TiSnC$_2$ in #115 by PET-MAD-S 1.6 (machine-learned potential) => wavenumber of the lowest-lying optical phonon at the Brillouin zone centre (negative if imaginary) 183.4 cm^-1, lattice thermal conductivity (κ$_{xx}$ + κ$_{yy}$ + κ$_{zz}$)/3 at 300 K 68.53 W/(m K), lattice thermal conductivity perpendicular to the c axis at 300 K 81.40 W/(m K), c-axis lattice thermal conductivity at 300 K 42.78 W/(m K), Tr(κ$_L$)/3 at 300 K with zero isotopic mass variance 84.15 W/(m K)
CsCl-type RhIn by DFT-PBE => density of states N(E) averaged over approximately E$_F$ ± 0.2 eV 0.589 states/eV per atom, mean Fermi speed 3.738 10⁵ m/s
ordered Sn$_{0.5}$Ge$_{0.5}$ in #51 by DFT-PBE (remark: doubtful) => density of states N(E) averaged over approximately E$_F$ ± 0.2 eV 0.115 states/eV per atom
B$_2$AsSb in #115 by HSE03 => computed minimum direct band gap 1.319 eV